- Ag3Cl2F (#139): PBEsol density 6.234 g/cm³, mean distance to the nearest neighbour 2.426 Å, lattice constant a 3.787 Å, lattice constant c 15.36 Å, mean distance from F to its 6 nearest neighbours 2.569 Å, mean distance from Cl to its 6 nearest neighbours 2.676 Å
- V6Bi3Sb (#160): r2SCAN density 9.370 g/cm³, mean distance to the nearest neighbour 2.684 Å, lattice constant a 5.632 Å, lattice constant c 20.41 Å, mean distance from Sb to its 6 nearest neighbours 2.808 Å, mean distance from Bi to its 6 nearest neighbours 2.827 Å
- Li2SrPbN2 (Fmmm): PBE density 5.229 g/cm³, mean distance to the nearest neighbour 2.170 Å, lattice constant a 7.766 Å, lattice constant b 7.792 Å, lattice constant c 14.14 Å, mean distance from Sr to its 4 nearest neighbours 2.590 Å
- ordered Sc0.6Al0.4N (#71): PBEsol density 4.227 g/cm³, mean distance to the nearest neighbour 2.120 Å, lattice constant a 3.046 Å, lattice constant b 4.387 Å, lattice constant c 15.22 Å, mean distance from Al to its 6 nearest neighbours 2.138 Å